Simulation summary

| crystal | symmetry | system | theory | remark | electronic DOS in a window of about ±0.4 eV centered on the Fermi energy [states/eV per atom] |
|---|---|---|---|---|---|
| V<sub>6</sub>Ga<sub>2</sub>C | I4/mmm | neutral vanadium monovacancy (14-fold site), 36-atom cell | r²SCAN | doubtful: the average over energy may be far from the value at the Fermi level itself, and can even change the other way | 0.738 |
| YScIr | P31m | La substituting for Y, 1 in 9 | r²SCAN+SOC | - | 0.892 |